Formula & Space group & Case & Theory & Remark & Result \\
\hline
amorphous SiO2 with 4.1 OH per nm² & - & inhibitor layer of butylamine (bound by BuNH2 + OH* → C4H10N* + H2O), 1.45 nm² cell, 0.7 molecules per nm² & r2SCAN+rVV10 & one patch of a glass that a learned potential made; the slab has a lower form; this layer may not form & energy of the highest occupied electronic state of the slab with respect to the vacuum level -6.42 eV; conduction band minimum of the slab relative to vacuum -1.83 eV \\
germanium & P6_3/mmc, hexagonal & Zr_Ge at the (0001) I3 (T2) stacking fault, charge q = 0, vs. the same site in the bulk crystal & r2SCAN (VASP) & not checked against measurements; a lower structure may be missing & segregation energy in a hexagonally stacked layer 1.2 Å from the fault centre 0.338 eV; E_seg (cubic stacking, 2.1 Å from the fault midplane) 0.000 eV; E_seg (cubic stacking, 4.5 Å from the fault midplane) -0.005 eV; segregation energy in a hexagonally stacked layer 5.3 Å from the fault centre 0.326 eV; segregation energy in a hexagonally stacked layer 11.1 Å from the fault centre 0.006 eV \\
clean β-Si3N4(0001) with an adsorbed H atom & - & adsorbate surface density 0.67 × 10¹⁸ m⁻² & HSE06-D3//r2SCAN+rVV10 & not checked against measurements; the surface is metastable, as it has a lower form & adsorption energy (negative if bound) -3.34 eV; energy of adsorption from half an isolated H2 molecule -1.08 eV \\
amorphous In-Ga-Zn-O (In:Ga:Zn = 1:4:1) & - & O atom (bonded to 1 In and 2 Ga; 3.91 Å from the defect) at interstitial H (charge +1; as a hydroxyl; nearest metals Ga at 2.5 Å, Zn at 2.5 Å, In at 3.0 Å, Ga at 3.4 Å and In at 3.4 Å) & r²SCAN & such values missed their lab check; a learned potential made the glass & ¹⁷O quadrupole coupling constant (C_Q) 6.04 MHz; electric field gradient asymmetry parameter 0.40 \\
reduced-density amorphous InGaZnO4 (ρ = 5.53 g cm⁻³) & - & O atom (of those within 4 Å) whose 1s level changes most at interstitial H (charge -1) & HSE06 on r2SCAN geometries & such values missed their lab check; a learned potential made the glass; some sites include a lasting rearrangement of the glass; most sites probably have a lower form & 31-site mean of the magnitude of C_Q = eQV_zz/h for O-17 3.74 MHz; 31-site minimum of the magnitude of C_Q = eQV_zz/h for O-17 0.61 MHz; unsigned ¹⁷O QCC (C_Q), max. over 31 sites 6.15 MHz; standard deviation (1σ) of the magnitude of the ¹⁷O quadrupolar coupling constant C_Q over 31 sites 1.40 MHz; absolute value of C_Q(¹⁷O), averaged over the 3 sites with 1 Ga + 2 Zn coordination 4.75 MHz; absolute value of C_Q(¹⁷O), averaged over the 4 sites with 2 In + 1 Ga coordination 5.12 MHz \\
gaseous Sn(nBu)Cl3 & - & name: butyltrichlorotin & ωB97X-D3(BJ) & - & ZPE 3.460 eV \\
H atom loss from gaseous IrH(CO) to form Ir(CO) & - & - & CCSD(T)//ωB97X-D3(BJ) & not checked against measurements; includes a large, rough spin-orbit shift & energy required to break the bond at T = 0 K 2.81 eV \\
CH2C(O)CHC(CH2)O* → CH2C(O)CHC(CH)O* + H* on Rh(111) precovered with 6.0 CO/nm² & - & slab area 1.01 × 10⁻¹⁴ cm² per cell & harmonic transition-state theory on optB88-vdW//rev-vdW-DF2 & the same calculation in rev-vdW-DF2 missed its lab check on clean surfaces' barriers & log₁₀ of the forward rate constant kf (s⁻¹) at 200 °C 1.2; log₁₀ of the forward rate constant kf (s⁻¹) at 300 °C 3.3; log₁₀ of the forward rate constant kf (s⁻¹) at 400 °C 4.8; lg(k_rev/s⁻¹) at 300 °C, site-normalised, unit coverages 6.9 \\
clean Si(001)-2×1 & - & band of the Sn-H stretch of SnH3 bonded to Si (the lower in wavenumber of 2 such; one mode per cell) at the reacting site after the step SnH4(g) → SnH3* + H* (at the two atoms of one dimer (bare Si and bare Si)), 2.4 nm² cell & PBEsol & not checked against measurements; the product may have lower forms; rough, from few k-points & IR intensity per cell summed over both in-plane directions 420 km/mol \\
amorphous In-Ga-Zn-O (In:Ga:Zn = 2:1:3) & - & O atom (neighbours Ga at 1.86 Å (which has 4 O), In at 2.16 Å (5 O), In at 2.23 Å (6 O), In at 2.33 Å (6 O); 2.77 Å from the defect) at an O vacancy (charge +1; the missing O was bonded to 2 In, 1 Ga and 1 Zn; nearest metals Ga at 1.8 Å, In at 2.3 Å, In at 2.4 Å, Zn at 2.5 Å and Ga at 3.2 Å) & r²SCAN & a learned potential made the glass; it may ionize in a larger cell; this form is never the stable one in HSE06 & s-orbital spin population in the atom's PAW sphere 0.006 electrons; p contribution to the atom's net spin in its projector augmented-wave (PAW) sphere 0.033 electrons \\
isolated H⁰–Cd⁰ atom pair & - & ΔE = E_pair − ΣE_atom, lowest electronic state identified & scalar-relativistic CCSD(T) & not checked against measurements & V(r = 0.6 Å) 61.62 eV; V(r = 0.7 Å) 36.15 eV; V(r = 0.8 Å) 21.92 eV; V(r = 0.9 Å) 13.41 eV; V(r = 1 Å) 8.066 eV; V(r = 1.1 Å) 4.632 eV \\
Ga2O3 (amorphous) & - & O atom (bonded to 3 Ga; 2.69 Å from the defect) at interstitial H (charge -1; as H on metal; nearest metals Ga at 1.5 Å, Ga at 2.9 Å, Ga at 2.9 Å, Ga at 3.0 Å and Ga at 3.3 Å) & r²SCAN & not checked against measurements; a learned potential made the glass; usually not the lowest form at this charge; without the cell's charged background, about 0.2 eV higher per unit of positive charge; with the core hole its sign may differ & initial-state O 1s core-level binding energy shift relative to the O average in the defect-free film -0.24 eV; initial-state O 1s core-level binding energy shift relative to the same atom in the defect-free structure -0.12 eV \\
gas-phase dissociative ionization e⁻ + Mo(CO)4(CNMe) → Mo(CO)3(CNMe) + CO⁺ + 2 e⁻ & - & CNMe: methyl isocyanide & r2SCAN-D4//ωB97X-D3(BJ) & not checked against measurements & thermochemical onset at 0 K 15.56 eV \\
CH3CH2CH3 on Co(0001) & - & - & detailed balance with unit sticking on optB88-vdW//rev-vdW-DF2 & the same calculation in rev-vdW-DF2 missed its lab check on binding energies & log10 k_des (s⁻¹) at 200 °C 10.9; log10 k_des (s⁻¹) at 300 °C 11.6; log10 k_des (s⁻¹) at 400 °C 12.0 \\
Li5Ni3N3 & P-62m, hexagonal & - & HSE06 & not checked against measurements; this method has a lower state, which isn't used & specific Sharvin conductance, (0001) plane 1.28 ×10¹⁵ S/m²; specific Sharvin conductance, (10-10) plane 0.120 ×10¹⁵ S/m²; specific Sharvin conductance, (11-20) plane 0.125 ×10¹⁵ S/m²; specific Sharvin conductance, (10-11) plane 1.09 ×10¹⁵ S/m²; average Sharvin conductance per unit area over all plane orientations 0.652 ×10¹⁵ S/m² \\
amorphous Ta2O5 & - & reaction Ta-O + H2 → Ta-H + H-O of one molecule with one Ta-O bond, at one 1.95 Å bond picked as typical, with the attacked Ta bonded to 6 O, and the leaving O to 2 Ta at an angle of 145° to the bond & r2SCAN+rVV10 & a learned potential made the glass; reducing the cations instead may be far more favourable; the attacked bond doesn't fully break; a higher saddle may lie on the way; the search may have missed a lower form & theoretical Γ-point band gap of the cell at the transition state 3.07 eV \\